Computed values

InAl2AsSb2 [Imm2], (100) surface, 10.8 Å film by DFT-r2SCAN → surface energy 0.62 J/m²